Within HSE06, the Sc_Hf–C_O center in monoclinic hafnium oxide (P2_1/c, monoclinic) (charge +2, spin 1/2, on the O site with 3 Hf at a mean 2.08 Å, about C1 symmetry, nucleus: O with 4 Hf at 2.11 to 2.29 Å, 2.54 Å from the atom with the most spin) is found to have a ¹⁷O A-tensor eigenvalue of smallest magnitude of -7.89 MHz, a principal component of A(¹⁷O) with the second-largest magnitude of -8.07 MHz, a largest-magnitude principal value of the ¹⁷O hyperfine tensor of -16.6 MHz and a core spin-polarisation contribution to A_iso(¹⁷O) of 1.79 MHz.
Within HSE06, Os on Al's site in α-Al2O3 (R-3c) (charge -2, spin 1/2, about C1 symmetry, nucleus: O with 3 Al at 1.75 to 1.86 Å and 1 Os at 2.28 Å, 2.28 Å from the atom with the most spin) (remark: this charge is never the stable one) is found to have a ¹⁷O A-tensor eigenvalue of smallest magnitude of -97.5 MHz, a principal component of A(¹⁷O) with the second-largest magnitude of -97.6 MHz, a largest-magnitude principal value of the ¹⁷O hyperfine tensor of -134 MHz and a core spin-polarisation contribution to A_iso(¹⁷O) of 8.29 MHz.
Within HSE06, the Bi_Y defect in C-type yttrium oxide (charge +1, spin 1/2, on the Y site with 6 O at a mean 2.28 Å, about S6 symmetry, nucleus: O with 4 Y at 2.24 to 2.33 Å, 4.7 Å from the atom with the most spin, mean of 6 alike) (remark: this charge is never the stable one) is found to have a ¹⁷O A-tensor eigenvalue of smallest magnitude of -0.42 MHz, a principal component of A(¹⁷O) with the second-largest magnitude of -0.53 MHz, a largest-magnitude principal value of the ¹⁷O hyperfine tensor of -2.87 MHz and a core spin-polarisation contribution to A_iso(¹⁷O) of 0.64 MHz.
Within HSE06, the Mn_Mg defect in periclase (magnesium oxide) (charge +1, spin 2, about D4h symmetry, nucleus: O with 5 Mg at 2.08 to 2.10 Å and 1 Mn at 2.16 Å, 2.16 Å from the atom with the most spin, mean of 2 alike) is found to have a ¹⁷O A-tensor eigenvalue of smallest magnitude of -10.9 MHz, a principal component of A(¹⁷O) with the second-largest magnitude of -10.9 MHz, a largest-magnitude principal value of the ¹⁷O hyperfine tensor of -18.5 MHz and a core spin-polarisation contribution to A_iso(¹⁷O) of 2.46 MHz.
Within HSE06, the Tc_Ti defect in rutile (titanium dioxide) (charge -2, spin 3/2, about Cs symmetry, nucleus: O with 2 Ti at 1.87 to 2.01 Å and 1 Tc at 1.97 Å, 1.97 Å from the atom with the most spin) (remark: this charge is never the stable one) is found to have a ¹⁷O A-tensor eigenvalue of smallest magnitude of 3.73 MHz, a principal component of A(¹⁷O) with the second-largest magnitude of 4.41 MHz, a largest-magnitude principal value of the ¹⁷O hyperfine tensor of 5.75 MHz and a core spin-polarisation contribution to A_iso(¹⁷O) of 0.81 MHz.
Al on Hf's site next to La on Hf's site in HfZrO4 (Pc) (polar orthorhombic phase, Hf and Zr in alternate (001) planes, charge -1, spin 1/2, about C1 symmetry, nucleus: O with 1 Al at 2.00 Å, 1 Hf at 2.08 Å, 1 O at 2.20 Å and 1 Zr at 2.22 Å, 2.2 Å from the atom with the most spin) was studied in HSE06 (remark: this charge is never the stable one), where its ¹⁷O A-tensor eigenvalue of smallest magnitude equals -11.3 MHz, its principal component of A(¹⁷O) with the second-largest magnitude equals -12.5 MHz, its largest-magnitude principal value of the ¹⁷O hyperfine tensor equals -185 MHz and its core spin-polarisation contribution to A_iso(¹⁷O) equals 49.3 MHz.
F on O's site next to Hf on Ge's site in α-quartz GeO2 (P3121) (charge 0, spin 1/2, about C1 symmetry, nucleus: O with 2 Ge at 1.74 to 1.77 Å, 1.77 Å from the atom with the most spin, the higher in isotropic coupling's size of 2 such) was studied in HSE06 (remark: this charge is never the stable one), where its ¹⁷O A-tensor eigenvalue of smallest magnitude equals -43.6 MHz, its principal component of A(¹⁷O) with the second-largest magnitude equals -44.4 MHz, its largest-magnitude principal value of the ¹⁷O hyperfine tensor equals -114 MHz and its core spin-polarisation contribution to A_iso(¹⁷O) equals 18.7 MHz.
Within HSE06, Bi on In's site in bixbyite In2O3 (Ia-3) (charge +1, spin 1/2, on the In site with 6 O at a mean 2.19 Å, about C2 symmetry, nucleus: O with 1 Bi at 2.17 Å and 3 In at 2.21 to 2.26 Å, 2.17 Å from the atom with the most spin, mean of 2 alike) is found to have a ¹⁷O A-tensor eigenvalue of smallest magnitude of -41.0 MHz, a principal component of A(¹⁷O) with the second-largest magnitude of -41.2 MHz, a largest-magnitude principal value of the ¹⁷O hyperfine tensor of -110 MHz and a core spin-polarisation contribution to A_iso(¹⁷O) of 19.1 MHz.